Relaxed structures from a DFT study of these cases:
- a 2-atom Fe cluster on α-cristobalite SiO2(101) with 2.4 OSiMe3 and 2.4 OH per nm²
- a single Fe adatom on α-cristobalite SiO2(101) with 2.4 OSiMe3 and 2.4 OH per nm²
- a 3-atom Fe cluster on α-cristobalite SiO2(101) with 2.4 OSiMe3 and 2.4 OH per nm²
- a 4-atom Fe cluster on α-cristobalite SiO2(101) with 2.4 OSiMe3 and 2.4 OH per nm²
- a 5-atom Fe cluster on α-cristobalite SiO2(101) with 2.4 OSiMe3 and 2.4 OH per nm²
- a 6-atom Fe cluster on α-cristobalite SiO2(101) with 2.4 OSiMe3 and 2.4 OH per nm²

They can include metastable forms and reference structures, such as a clean host or a free molecule. Learned potentials proposed many of the starting structures, and made any amorphous part.

A slab (C12Fe3H48O64Si36, net moment 10 μB), relaxed in r2SCAN+rVV10 with the first 40 atoms held:
163
Lattice="12.8567 0 0 -2.0524 12.6918 0 0 0 30.6" pbc="T T F"
H 7.08 2.814 2
H 3.353 5.987 2
H -0.375 9.16 2
H 8.755 12.333 2
H 1.73 0.184 2.474
H 10.859 3.357 2.474
H 7.132 6.53 2.474
H 3.405 9.703 2.474
O 5.86 1.102 3.332
O 2.133 4.275 3.332
O 11.262 7.448 3.332
O 7.535 10.621 3.332
Si 6.589 2.542 3.355
Si 2.862 5.715 3.355
Si -0.866 8.888 3.355
Si 8.264 12.061 3.355
Si 2.254 0.294 3.843
O 9.266 0.518 3.774
Si 11.383 3.467 3.843
O 5.539 3.691 3.774
Si 7.656 6.64 3.843
O 1.812 6.864 3.774
Si 3.929 9.813 3.843
O 10.942 10.037 3.774
O 0 2.816 3.898
O 9.129 5.989 3.898
O 5.402 9.162 3.898
O 1.675 12.335 3.898
Si 5.232 0.017 4.345
O 2.383 1.84 4.29
Si 1.505 3.19 4.345
O 11.512 5.013 4.29
Si 10.634 6.363 4.345
O 7.785 8.186 4.29
Si 6.907 9.536 4.345
O 4.058 11.358 4.29
O 7.806 2.577 4.414
O 4.078 5.75 4.414
O 0.351 8.923 4.414
O 9.48 12.096 4.414
Si 9.105 1.724 4.833
Si 5.377 4.892 4.849
Si 1.648 8.067 4.838
O 10.411 2.672 4.867
O 6.682 5.846 4.866
O 2.956 9.014 4.865
Si 10.779 11.23 4.851
O -0.781 12.198 4.867
O 5.259 0.645 5.832
O 1.527 3.829 5.837
O 10.671 7.006 5.827
O 6.934 10.156 5.846
O 8.895 1.124 6.31
O 5.193 4.303 6.342
O 1.422 7.458 6.311
O 10.609 10.582 6.322
O 9.542 5.144 7.248
Si 4.775 0.258 7.327
O 0.362 2.028 7.304
Si 1.078 3.48 7.347
Si 10.197 6.622 7.32
O 5.781 8.304 7.273
Si 6.456 9.773 7.343
O 2.03 11.495 7.26
O 3.596 6.893 7.7
O 11.055 0.587 7.754
Si 9.564 1.21 7.77
O 3.699 1.349 7.838
O 7.346 3.787 7.817
Si 5.841 4.373 7.822
Si 2.131 7.569 7.756
O 9.094 7.673 7.849
Si -1.6 10.668 7.806
O 0.006 4.548 7.912
O -0.11 10.058 7.867
O 5.37 10.831 7.898
Si 12.556 0.897 8.228
O 2.298 9.096 8.241
O -1.492 12.24 8.198
O 6.043 0.309 8.323
O 9.704 2.734 8.291
O 2.337 3.506 8.35
Si 8.858 4.111 8.291
O 11.456 6.7 8.328
Si 5.06 7.263 8.28
Si 1.402 10.451 8.336
O 5.925 5.9 8.363
O 7.699 9.81 8.375
O 8.651 0.349 8.761
O 4.928 3.494 8.816
O 1.207 6.763 8.803
O 10.299 9.837 8.812
Si 5.254 12.142 8.847
Si 3.582 2.596 8.855
Si -0.128 5.856 8.854
Si 8.956 8.925 8.872
O 12.633 1.352 9.819
O 8.958 4.68 9.803
O 4.995 7.854 9.789
O 1.508 11.033 9.828
H 4.59 8.718 9.924
H 12.205 2.163 10.117
H 8.379 5.403 10.065
H 0.666 11.315 10.319
O 3.308 2.083 10.352
O -0.341 5.452 10.399
O 8.749 8.388 10.369
O 5.092 11.744 10.392
H 7.53 2.198 10.613
H -0.124 8.546 10.731
H 5.858 1.748 10.953
H 6.686 6.114 10.965
H 10.998 8.139 10.981
Fe -1.204 12.684 11.097
H 9.792 0.53 11.239
H 3.778 5.045 11.208
H 6.382 9.93 11.164
C 6.872 1.733 11.353
H 0.839 3.574 11.419
C -0.859 8.103 11.42
Fe -1.184 10.498 11.47
H 2.092 6.936 11.641
H 5.176 4.089 11.694
Si 5.388 12.691 11.743
Si -0.293 6.348 11.799
C 7.297 6.355 11.839
Si 7.948 8.103 11.803
Si 3.148 2.724 11.883
C 4.132 4.305 11.931
H 8.065 5.593 11.983
C 6.535 9.284 12.027
C 9.27 0.09 12.093
H 6.9 2.363 12.247
C 1.329 2.986 12.198
H 5.604 8.744 12.206
H 0.815 2.015 12.305
H 7.693 11.824 12.304
C 1.442 6.544 12.428
H -0.839 8.637 12.393
H 10.438 5.389 12.593
H 6.623 6.279 12.699
H 1.878 5.617 12.794
H 3.371 11.8 12.826
H 3.331 0.511 12.926
H 4.103 4.768 12.921
H 6.725 9.922 12.891
H 9.45 0.74 12.954
C 11.452 5.462 12.99
C 3.751 1.501 13.134
H 11.817 4.444 13.143
C 4.415 11.917 13.123
H 4.836 1.419 13.165
H 1.183 3.494 13.155
H 1.449 7.266 13.249
H 9.932 7.606 13.246
C 9.129 8.34 13.216
H 9.579 9.341 13.196
Fe -1.781 11.875 13.151
H 4.802 10.928 13.371
H 11.409 5.952 13.965
H 4.443 12.524 14.03
H 3.405 1.795 14.129
H 8.569 8.254 14.152

A slab (C12Fe3H48O64Si36, net moment 8 μB), relaxed in r2SCAN+rVV10 with the first 40 atoms held:
163
Lattice="12.8567 0 0 -2.0524 12.6918 0 0 0 30.6" pbc="T T F"
H 7.08 2.814 2
H 3.353 5.987 2
H -0.375 9.16 2
H 8.755 12.333 2
H 1.73 0.184 2.474
H 10.859 3.357 2.474
H 7.132 6.53 2.474
H 3.405 9.703 2.474
O 5.86 1.102 3.332
O 2.133 4.275 3.332
O 11.262 7.448 3.332
O 7.535 10.621 3.332
Si 6.589 2.542 3.355
Si 2.862 5.715 3.355
Si -0.866 8.888 3.355
Si 8.264 12.061 3.355
Si 2.254 0.294 3.843
O 9.266 0.518 3.774
Si 11.383 3.467 3.843
O 5.539 3.691 3.774
Si 7.656 6.64 3.843
O 1.812 6.864 3.774
Si 3.929 9.813 3.843
O 10.942 10.037 3.774
O 0 2.816 3.898
O 9.129 5.989 3.898
O 5.402 9.162 3.898
O 1.675 12.335 3.898
Si 5.232 0.017 4.345
O 2.383 1.84 4.29
Si 1.505 3.19 4.345
O 11.512 5.013 4.29
Si 10.634 6.363 4.345
O 7.785 8.186 4.29
Si 6.907 9.536 4.345
O 4.058 11.358 4.29
O 7.806 2.577 4.414
O 4.078 5.75 4.414
O 0.351 8.923 4.414
O 9.48 12.096 4.414
Si 9.105 1.717 4.842
Si 5.373 4.894 4.847
Si 1.648 8.072 4.832
O 10.404 2.678 4.867
O 6.684 5.839 4.868
O 2.959 9.015 4.866
Si 10.776 11.235 4.856
O -0.772 12.185 4.864
O 5.288 0.625 5.84
O 10.709 7.016 5.823
O 6.969 10.139 5.849
O 1.499 3.789 5.857
O 8.903 1.102 6.316
O 5.143 4.325 6.341
O 1.402 7.499 6.312
O 10.563 10.634 6.34
O 9.464 5.154 7.127
O 5.763 8.279 7.229
O 1.982 11.472 7.222
Si 4.752 0.227 7.308
O 0.37 1.923 7.307
Si 10.182 6.605 7.283
Si 6.45 9.741 7.323
Si 1.026 3.391 7.361
O 3.547 6.943 7.726
O 11.033 0.574 7.828
Si 9.553 1.179 7.796
O 3.678 1.327 7.788
O 7.271 3.812 7.799
Si 5.763 4.392 7.829
Si 2.064 7.573 7.774
O 9.074 7.658 7.794
O -0.186 10.073 7.839
Si -1.675 10.709 7.837
O 5.35 10.819 7.81
O -0.05 4.467 7.922
Si 8.801 4.114 8.156
O 9.609 2.739 8.255
Si 5.021 7.293 8.279
O 2.178 9.089 8.344
Si 1.314 10.46 8.302
O 5.971 0.235 8.371
Si 12.521 0.937 8.409
O 2.297 3.465 8.365
O 5.848 5.907 8.398
O 11.369 6.578 8.368
O 7.647 9.751 8.412
O -1.559 12.221 8.369
O 1.14 6.699 8.747
O 8.58 0.34 8.769
Si 3.545 2.555 8.829
O 4.882 3.476 8.815
O 10.245 9.822 8.821
Si 5.224 12.083 8.811
Si -0.173 5.766 8.87
Si 8.937 8.879 8.855
O 8.952 4.753 9.682
O 12.54 1.582 9.847
O 4.981 7.949 9.762
O 1.384 11.101 9.793
H 8.692 5.668 9.851
H 4.559 8.808 9.867
H 1.003 11.975 9.927
O 3.344 1.942 10.301
O 8.732 8.229 10.311
O 5.066 11.544 10.323
O -0.313 5.455 10.448
H 0.245 8.58 10.465
H 2.548 6.62 10.97
H 11.447 8.254 10.964
Fe 9.728 3.421 11.088
H 6.405 1.452 11.206
Fe 11.496 1.978 11.311
C -0.367 8.191 11.282
H 7.554 10.897 11.325
H 7.972 2.096 11.45
H 1.028 3.523 11.47
H 4.273 4.625 11.477
Si 0.168 6.457 11.706
Si 5.52 12.1 11.812
H 8.136 12.439 11.832
C 7.237 1.252 11.891
Si 3.219 2.41 11.889
H 9.881 5.926 11.918
C 2.019 6.453 11.909
Si 8.484 8.005 11.935
H 6.266 9.12 11.89
H 5.459 3.444 12.021
H 8.139 5.54 12.013
H 6.095 7.382 11.985
Fe 9.407 1.469 12.1
H -0.229 8.868 12.129
C 7.333 11.683 12.054
C 4.436 3.797 12.17
H 0.86 1.973 12.314
C 1.458 2.892 12.251
H 2.375 5.521 12.345
C 8.919 6.233 12.342
C 6.686 8.225 12.344
H 9.773 10.095 12.378
H 2.299 7.26 12.594
H 2.998 0.078 12.667
H 4.677 0.612 12.78
H 10.847 1.77 12.844
H 3.426 11.228 12.773
C 3.643 0.924 12.921
H 6.923 1.6 12.883
C 9.569 9.166 12.914
H 11.812 4.808 13.108
H 10.528 8.706 13.149
H 4.772 10.149 13.138
C 4.478 11.197 13.06
H 7.544 11.287 13.05
H 1.366 3.408 13.21
H 4.365 4.194 13.186
C -0.609 5.799 13.274
H 8.999 6.111 13.425
H 6.56 8.298 13.428
H 11.46 6.447 13.66
H 9.087 9.425 13.86
H 3.501 1.138 13.983
H 0.148 5.703 14.056
H 4.572 11.646 14.052

A slab (C12Fe3H48O64Si36, net moment 10 μB), relaxed in r2SCAN+rVV10 with the first 40 atoms held:
163
Lattice="12.8567 0 0 -2.0524 12.6918 0 0 0 30.6" pbc="T T F"
H 7.08 2.814 2
H 3.353 5.987 2
H -0.375 9.16 2
H 8.755 12.333 2
H 1.73 0.184 2.474
H 10.859 3.357 2.474
H 7.132 6.53 2.474
H 3.405 9.703 2.474
O 5.86 1.102 3.332
O 2.133 4.275 3.332
O 11.262 7.448 3.332
O 7.535 10.621 3.332
Si 6.589 2.542 3.355
Si 2.862 5.715 3.355
Si -0.866 8.888 3.355
Si 8.264 12.061 3.355
Si 2.254 0.294 3.843
O 9.266 0.518 3.774
Si 11.383 3.467 3.843
O 5.539 3.691 3.774
Si 7.656 6.64 3.843
O 1.812 6.864 3.774
Si 3.929 9.813 3.843
O 10.942 10.037 3.774
O 0 2.816 3.898
O 9.129 5.989 3.898
O 5.402 9.162 3.898
O 1.675 12.335 3.898
Si 5.232 0.017 4.345
O 2.383 1.84 4.29
Si 1.505 3.19 4.345
O 11.512 5.013 4.29
Si 10.634 6.363 4.345
O 7.785 8.186 4.29
Si 6.907 9.536 4.345
O 4.058 11.358 4.29
O 7.806 2.577 4.414
O 4.078 5.75 4.414
O 0.351 8.923 4.414
O 9.48 12.096 4.414
Si 9.106 1.719 4.83
Si 1.647 8.071 4.837
Si 10.776 11.231 4.845
O 10.405 2.677 4.866
Si 5.384 4.892 4.858
O 6.68 5.854 4.864
O 2.957 9.017 4.866
O -0.778 12.191 4.864
O 5.293 0.661 5.829
O 10.656 7.068 5.792
O 6.952 10.174 5.836
O 1.448 3.743 5.872
O 8.909 1.071 6.288
O 1.425 7.501 6.326
O 10.58 10.566 6.301
O 5.269 4.321 6.372
O 9.482 5.266 7.217
Si 4.745 0.366 7.318
Si 10.14 6.745 7.278
O 5.725 8.416 7.297
Si 6.443 9.863 7.334
O 1.914 11.642 7.258
Si 1.01 3.552 7.426
Si 9.597 1.228 7.736
O 0.296 2.125 7.657
O 11.054 0.553 7.794
O 3.721 1.526 7.766
O 0.026 4.778 7.84
O 3.562 6.98 7.76
Si 2.108 7.673 7.775
O 9.046 7.819 7.771
O -0.14 10.054 7.82
Si -1.618 10.716 7.769
O 5.371 10.972 7.818
Si 5.854 4.469 7.879
O 7.363 3.899 8.029
O 9.747 2.795 8.096
O -1.431 12.275 8.114
O 2.295 9.22 8.223
O 2.338 3.675 8.344
Si 8.935 4.167 8.262
O 11.389 6.853 8.284
Si 5.034 7.362 8.308
Si 1.34 10.529 8.28
O 5.964 0.35 8.385
O 5.914 6.013 8.358
O 7.656 9.915 8.403
Si 12.521 0.853 8.455
O 8.597 0.496 8.769
Si 3.557 2.733 8.837
Si -0.189 6.039 8.823
O 1.144 6.95 8.844
Si 8.939 9.03 8.847
O 10.269 9.953 8.818
Si 5.238 12.229 8.826
O 4.914 3.621 8.874
H -0.472 3.444 9.843
O 9.32 4.703 9.767
O 4.981 7.947 9.82
O 1.4 11.072 9.808
O 12.431 0.945 10.05
H 4.62 8.83 9.95
H 1.01 11.928 10.011
O 3.239 2.13 10.283
H 8.642 5.081 10.336
O 8.737 8.441 10.324
O -0.509 5.798 10.413
O 5.136 11.737 10.365
H 8.005 2.133 10.798
H 0.534 8.886 10.84
H 8.009 12.589 10.803
Fe 11.25 3.946 10.973
Fe 0.368 2.577 11.102
H -1.192 8.636 11.1
H 6.319 1.744 11.166
Fe 11.15 1.706 11.314
H 2.541 6.977 11.254
H 7.269 5.935 11.393
H 6.306 9.725 11.424
C 7.347 1.645 11.52
H 2.149 5.271 11.475
C -0.2 8.444 11.516
H 5.421 3.586 11.677
Si 0.133 6.631 11.739
Si 5.71 12.538 11.714
C 7.576 12.331 11.782
H 4.633 0.127 11.894
H 10.15 2.97 11.88
C 1.954 6.277 11.851
Si 8.203 8.176 11.86
Si 3.306 2.257 11.961
H 7.904 11.313 11.995
H 8.922 5.773 12.09
C 7.987 6.338 12.119
H 5.754 8.234 12.165
C 6.551 8.977 12.177
H 4.101 4.569 12.301
C 4.569 3.584 12.356
H 0.905 12.553 12.367
C 3.811 0.536 12.484
H 7.436 2.186 12.464
H -0.125 8.984 12.465
H 10.034 0.272 12.589
C 1.654 2.655 12.642
H 9.687 9.902 12.845
H 2.311 6.32 12.883
H 10.398 8.306 13.037
H 4.361 10.903 13.005
H 1.616 3.635 13.126
H 10.991 6.075 13.133
H 7.547 6.155 13.103
C 9.457 8.854 13.058
H -0.647 4.786 13.198
C -0.792 5.875 13.171
H 6.549 9.463 13.154
C 4.928 11.804 13.241
H 1.335 1.906 13.375
H 4.945 3.459 13.375
H 4.092 0.506 13.538
H 4.247 12.514 13.709
H 5.688 11.538 13.978
H -0.426 6.264 14.125
H 9.062 8.8 14.076

A slab (C12Fe3H48O64Si36, net moment 8 μB), relaxed in PBEsol with the first 40 atoms held:
163
Lattice="12.8567 0 0 -2.0524 12.6918 0 0 0 30.6" pbc="T T F"
H 7.08 2.814 2
H 3.353 5.987 2
H -0.375 9.16 2
H 8.755 12.333 2
H 1.73 0.184 2.474
H 10.859 3.357 2.474
H 7.132 6.53 2.474
H 3.405 9.703 2.474
O 5.86 1.102 3.332
O 2.133 4.275 3.332
O 11.262 7.448 3.332
O 7.535 10.621 3.332
Si 6.589 2.542 3.355
Si 2.862 5.715 3.355
Si -0.866 8.888 3.355
Si 8.264 12.061 3.355
Si 2.254 0.294 3.843
O 9.266 0.518 3.774
Si 11.383 3.467 3.843
O 5.539 3.691 3.774
Si 7.656 6.64 3.843
O 1.812 6.864 3.774
Si 3.929 9.813 3.843
O 10.942 10.037 3.774
O 0 2.816 3.898
O 9.129 5.989 3.898
O 5.402 9.162 3.898
O 1.675 12.335 3.898
Si 5.232 0.017 4.345
O 2.383 1.84 4.29
Si 1.505 3.19 4.345
O 11.512 5.013 4.29
Si 10.634 6.363 4.345
O 7.785 8.186 4.29
Si 6.907 9.536 4.345
O 4.058 11.358 4.29
O 7.806 2.577 4.414
O 4.078 5.75 4.414
O 0.351 8.923 4.414
O 9.48 12.096 4.414
Si 9.106 1.723 4.841
O 10.418 2.671 4.884
Si 5.377 4.888 4.86
O 6.687 5.842 4.882
Si 1.655 8.064 4.855
O 2.957 9.027 4.882
Si 10.775 11.236 4.859
O -0.766 12.185 4.884
O 10.683 6.989 5.846
O 5.306 0.627 5.856
O 1.54 3.802 5.859
O 6.928 10.144 5.863
O 8.868 1.125 6.321
O 5.163 4.268 6.343
O 1.482 7.452 6.344
O 10.515 10.661 6.354
O 9.536 5.085 7.216
O 0.498 1.878 7.296
Si 10.22 6.552 7.339
O 5.843 8.249 7.299
O 2.091 11.455 7.272
Si 4.853 0.222 7.357
Si 1.122 3.374 7.368
Si 6.504 9.721 7.379
O 11.094 0.567 7.645
O -0.156 10.094 7.685
Si 9.608 1.195 7.755
O 7.35 3.692 7.754
Si 5.858 4.331 7.812
Si 2.139 7.528 7.829
Si -1.662 10.68 7.826
O 3.751 1.272 7.905
O 3.64 6.943 7.856
O 9.12 7.591 7.913
O -0.002 4.379 7.972
O 5.424 10.776 7.988
Si 1.319 10.425 8.248
Si 12.544 0.892 8.3
O 9.736 2.71 8.324
Si 8.842 4.066 8.276
O 5.99 5.851 8.342
O 6.09 0.237 8.407
O 2.385 3.448 8.379
O 11.48 6.566 8.356
Si 5.148 7.252 8.394
O 2.158 9.062 8.364
O 7.776 9.781 8.385
O -1.553 12.186 8.439
O 8.729 0.319 8.782
O 1.233 6.619 8.806
Si 3.631 2.55 8.906
O 4.975 3.454 8.855
Si -0.107 5.715 8.896
Si 8.999 8.861 8.921
O 10.357 9.755 8.851
Si 5.343 12.102 8.91
O 12.424 1.514 9.801
O 8.876 4.661 9.789
O 1.19 11.08 9.773
H 0.922 12.019 9.82
H 12.101 2.429 9.872
O 5.277 7.829 9.883
H 8.274 5.395 10.005
O 3.38 1.992 10.393
O 8.78 8.36 10.433
O -0.283 5.311 10.454
H 4.513 8.28 10.468
O 5.274 11.797 10.518
H 7.916 2.327 10.652
H 0.112 8.46 10.79
H 11.228 8.076 11.031
H 10.196 0.456 11.065
H 6.239 1.893 11.074
H 6.653 6.197 11.148
H 6.58 9.948 11.203
C 7.284 1.854 11.419
H 2.314 6.641 11.386
Fe 2.255 10.246 11.366
C -0.624 7.999 11.474
H 1.053 3.486 11.743
Fe 4.387 10.057 11.658
Si 7.835 0.12 11.799
Si -0.093 6.256 11.83
H 0.555 1.792 11.933
Si 8.029 8.113 11.901
C 9.69 0.088 11.97
Si 3.023 1.995 12.023
H 8.133 5.603 12.015
C 7.353 6.38 11.981
Fe 3.067 8.368 12.089
C 6.658 9.363 12.139
H 8.029 11.778 12.2
H 0.319 12.297 12.227
H 7.369 2.473 12.328
C 1.268 2.552 12.285
C 1.73 6.346 12.3
H 2.108 12.451 12.284
H -0.601 8.596 12.4
H 5.686 8.808 12.361
H 4.178 4.155 12.496
C 3.202 0.229 12.603
H 2.159 5.408 12.685
H 9.971 0.756 12.803
H 5.228 2.781 12.899
C 4.189 3.139 12.922
H 10.711 5.337 12.854
H 6.76 6.285 12.908
H 6.888 10.035 12.98
H 1.822 7.114 13.114
C 11.769 5.405 13.154
H 10.099 7.636 13.223
H 9.71 9.376 13.245
H 4.272 11.243 13.21
H 12.137 4.38 13.316
C 9.275 8.364 13.265
C 4.958 12.138 13.343
H 1.093 2.727 13.359
H 3.166 0.173 13.704
H 6.35 0.214 13.781
H 3.879 3.213 13.978
H 11.824 5.947 14.111
H 5.708 11.864 14.103
H 8.76 8.234 14.232

A slab (C12Fe3H48O64Si36, net moment 8 μB), relaxed in rev-vdW-DF2 with the first 40 atoms held:
163
Lattice="12.8567 0 0 -2.0524 12.6918 0 0 0 30.6" pbc="T T F"
H 7.08 2.814 2
H 3.353 5.987 2
H -0.375 9.16 2
H 8.755 12.333 2
H 1.73 0.184 2.474
H 10.859 3.357 2.474
H 7.132 6.53 2.474
H 3.405 9.703 2.474
O 5.86 1.102 3.332
O 2.133 4.275 3.332
O 11.262 7.448 3.332
O 7.535 10.621 3.332
Si 6.589 2.542 3.355
Si 2.862 5.715 3.355
Si -0.866 8.888 3.355
Si 8.264 12.061 3.355
Si 2.254 0.294 3.843
O 9.266 0.518 3.774
Si 11.383 3.467 3.843
O 5.539 3.691 3.774
Si 7.656 6.64 3.843
O 1.812 6.864 3.774
Si 3.929 9.813 3.843
O 10.942 10.037 3.774
O 0 2.816 3.898
O 9.129 5.989 3.898
O 5.402 9.162 3.898
O 1.675 12.335 3.898
Si 5.232 0.017 4.345
O 2.383 1.84 4.29
Si 1.505 3.19 4.345
O 11.512 5.013 4.29
Si 10.634 6.363 4.345
O 7.785 8.186 4.29
Si 6.907 9.536 4.345
O 4.058 11.358 4.29
O 7.806 2.577 4.414
O 4.078 5.75 4.414
O 0.351 8.923 4.414
O 9.48 12.096 4.414
Si 9.106 1.722 4.847
O 10.421 2.672 4.893
Si 5.376 4.885 4.868
O 6.688 5.842 4.891
Si 1.652 8.06 4.864
O 2.959 9.025 4.892
Si 10.772 11.232 4.866
O -0.764 12.183 4.894
O 10.693 7.008 5.839
O 5.319 0.627 5.857
O 1.542 3.82 5.851
O 6.912 10.146 5.873
O 8.874 1.119 6.329
O 5.16 4.248 6.348
O 1.461 7.44 6.35
O 10.487 10.648 6.355
O 9.489 5.108 7.185
Si 4.811 0.241 7.349
O 0.463 1.897 7.277
Si 10.182 6.576 7.318
O 5.773 8.279 7.324
O 2.041 11.472 7.265
Si 1.083 3.4 7.351
Si 6.458 9.746 7.391
O 11.08 0.553 7.713
O -0.186 10.049 7.677
Si 9.598 1.205 7.774
O 3.701 1.323 7.828
O 7.335 3.671 7.8
Si 5.843 4.323 7.827
Si 2.106 7.52 7.845
O 9.072 7.635 7.845
Si -1.683 10.668 7.827
O -0.06 4.413 7.911
O 3.602 6.91 7.883
O 5.379 10.814 7.998
Si 1.286 10.423 8.242
Si 12.556 0.895 8.311
O 9.741 2.732 8.325
Si 8.838 4.086 8.276
O 5.993 5.857 8.323
O 6.018 0.262 8.443
O 2.331 3.489 8.388
O 11.416 6.592 8.372
Si 5.116 7.238 8.405
O 2.148 9.068 8.363
O 7.714 9.794 8.43
O -1.528 12.187 8.414
O 8.674 0.362 8.792
O 1.173 6.633 8.825
Si 3.578 2.564 8.879
O 4.929 3.47 8.87
Si -0.167 5.718 8.884
Si 8.958 8.862 8.912
O 10.309 9.777 8.866
Si 5.29 12.14 8.93
O 12.501 1.516 9.82
O 8.9 4.716 9.781
O 1.109 11.103 9.756
H 0.774 12.022 9.794
H 12.173 2.425 9.932
O 5.242 7.758 9.922
H 8.397 5.531 9.952
O 3.307 1.935 10.341
O -0.354 5.251 10.426
O 8.762 8.258 10.394
H 7.77 2.392 10.519
H 4.512 8.276 10.458
O 5.254 11.86 10.554
H 0.011 8.343 10.676
H 10.207 0.684 10.918
H 11.123 8.049 10.933
H 6.166 1.898 11.103
H 6.651 9.969 11.101
C 7.233 1.937 11.363
H 6.637 6.188 11.362
C -0.739 7.951 11.384
Fe 2.145 10.299 11.386
H 2.158 6.517 11.631
Fe 4.298 10.152 11.551
H 0.918 3.412 11.7
H 3.895 4.652 11.66
Si 7.893 0.243 11.775
C 9.761 0.263 11.827
Si -0.285 6.196 11.822
Si 8.065 8.148 11.915
Si 3.134 2.304 11.971
H 8.142 11.957 11.988
H 0.736 1.702 12.146
C 7.378 6.425 12.141
C 6.732 9.447 12.066
H 7.356 2.609 12.227
H 5.242 3.635 12.197
H 8.155 5.646 12.163
Fe 3.047 8.494 12.218
C 1.327 2.611 12.332
C 4.169 3.824 12.333
H -0.69 8.595 12.275
H 5.751 8.959 12.33
H 4.601 0.335 12.456
C 1.478 6.259 12.473
H 10.408 5.307 12.648
H 10.072 0.898 12.674
H 0.852 12.687 12.832
C 3.687 0.772 12.888
H 1.842 5.332 12.931
H 6.982 10.171 12.853
C 11.436 5.345 13.037
H 6.847 6.385 13.107
H 9.826 9.492 13.057
H 11.77 4.309 13.2
H 1.525 7.06 13.241
C 9.339 8.521 13.235
H 10.119 7.756 13.324
H 4.418 11.475 13.302
H 1.194 2.899 13.388
H 4.016 4.174 13.367
C 5.16 12.301 13.407
H 6.687 0.42 13.937
H 3.874 0.967 13.956
H 11.42 5.854 14.013
H 5.967 11.939 14.061
H 8.815 8.583 14.203

A slab (C12Fe3H48O64Si36, net moment 10 μB), relaxed in PBEsol with the first 40 atoms held:
163
Lattice="12.8567 0 0 -2.0524 12.6918 0 0 0 30.6" pbc="T T F"
H 7.08 2.814 2
H 3.353 5.987 2
H -0.375 9.16 2
H 8.755 12.333 2
H 1.73 0.184 2.474
H 10.859 3.357 2.474
H 7.132 6.53 2.474
H 3.405 9.703 2.474
O 5.86 1.102 3.332
O 2.133 4.275 3.332
O 11.262 7.448 3.332
O 7.535 10.621 3.332
Si 6.589 2.542 3.355
Si 2.862 5.715 3.355
Si -0.866 8.888 3.355
Si 8.264 12.061 3.355
Si 2.254 0.294 3.843
O 9.266 0.518 3.774
Si 11.383 3.467 3.843
O 5.539 3.691 3.774
Si 7.656 6.64 3.843
O 1.812 6.864 3.774
Si 3.929 9.813 3.843
O 10.942 10.037 3.774
O 0 2.816 3.898
O 9.129 5.989 3.898
O 5.402 9.162 3.898
O 1.675 12.335 3.898
Si 5.232 0.017 4.345
O 2.383 1.84 4.29
Si 1.505 3.19 4.345
O 11.512 5.013 4.29
Si 10.634 6.363 4.345
O 7.785 8.186 4.29
Si 6.907 9.536 4.345
O 4.058 11.358 4.29
O 7.806 2.577 4.414
O 4.078 5.75 4.414
O 0.351 8.923 4.414
O 9.48 12.096 4.414
Si 9.107 1.721 4.847
Si 1.651 8.066 4.849
O 10.417 2.675 4.884
Si 5.379 4.891 4.861
O 6.687 5.848 4.883
O 2.962 9.017 4.881
Si 10.782 11.229 4.862
O -0.776 12.2 4.884
O 5.258 0.644 5.844
O 1.521 3.824 5.85
O 10.671 7 5.84
O 6.942 10.154 5.856
O 8.902 1.119 6.334
O 1.426 7.464 6.333
O 10.607 10.58 6.34
O 5.184 4.31 6.362
O 9.53 5.173 7.314
Si 10.201 6.648 7.35
O 5.78 8.329 7.323
O 2.022 11.521 7.312
Si 4.78 0.283 7.356
O 0.345 2.058 7.369
Si 1.08 3.506 7.377
Si 6.467 9.798 7.368
O 3.604 6.892 7.73
O 11.06 0.574 7.803
Si 9.573 1.225 7.802
O 7.345 3.777 7.829
Si 5.844 4.389 7.845
Si 2.142 7.591 7.782
Si -1.586 10.68 7.824
O 3.707 1.387 7.865
O 0.012 4.589 7.939
O 9.103 7.72 7.866
O -0.101 10.043 7.88
O 5.382 10.876 7.905
O -1.451 12.258 8.205
Si 12.563 0.898 8.28
O 9.734 2.756 8.309
Si 8.849 4.116 8.34
Si 5.064 7.276 8.328
O 2.331 9.121 8.269
O 6.05 0.348 8.36
O 2.344 3.546 8.382
O 5.954 5.919 8.394
O 11.462 6.743 8.364
O 7.705 9.851 8.415
Si 1.401 10.462 8.385
O 8.656 0.394 8.829
Si 3.586 2.628 8.9
O 4.936 3.533 8.874
Si -0.121 5.893 8.898
O 1.218 6.805 8.855
Si 8.967 8.96 8.911
O 10.311 9.883 8.866
Si 5.26 12.17 8.884
O -0.209 1.295 9.895
O 8.913 4.628 9.88
O 4.989 7.835 9.858
O 1.481 11.007 9.898
H 4.572 8.703 9.993
H 12.239 2.115 10.225
H 8.29 5.316 10.172
O 3.306 2.115 10.403
O 8.771 8.42 10.415
H 0.612 11.31 10.38
O 5.087 11.731 10.426
O -0.34 5.487 10.452
H 7.532 2.192 10.812
H -0.09 8.602 10.78
H 5.841 1.732 11.139
H 6.698 6.155 11.062
H 11.017 8.179 11.056
Fe -1.196 12.654 11.125
H 6.315 9.878 11.211
C 6.869 1.685 11.531
H 0.816 3.574 11.508
H 3.864 4.993 11.512
C -0.823 8.157 11.486
Fe -1.135 10.508 11.503
H 2.149 6.928 11.657
H 7.769 11.834 11.728
H 9.714 0.911 11.805
Si 5.383 12.624 11.825
Si -0.257 6.397 11.855
C 7.361 6.38 11.915
Si 7.989 8.137 11.87
Si 3.114 2.648 11.978
H 5.209 3.942 12.016
H 8.159 5.626 12.005
C 6.564 9.304 12.115
C 4.15 4.183 12.201
C 7.221 12.67 12.19
H 0.763 1.963 12.346
C 1.292 2.944 12.276
H 5.667 8.741 12.414
H 6.91 2.259 12.473
C 1.496 6.544 12.457
H -0.803 8.698 12.468
H 10.468 5.46 12.717
H 1.903 5.583 12.8
H 6.734 6.271 12.816
H 3.353 11.655 12.849
H 3.075 0.369 12.902
H 6.806 10.022 12.913
H 4.706 1.087 13.11
C 3.629 1.298 13.14
C 11.504 5.53 13.082
Fe 10.858 11.845 13.074
H 11.87 4.504 13.244
H 4.066 4.568 13.23
H 9.667 9.399 13.19
C 4.397 11.795 13.171
H 1.146 3.424 13.259
H 1.541 7.254 13.299
H 9.981 7.64 13.328
C 9.189 8.399 13.268
H 7.42 12.633 13.274
H 4.809 10.809 13.426
H 11.499 6.043 14.057
H 4.393 12.408 14.088
H 3.36 1.581 14.171
H 8.629 8.378 14.218
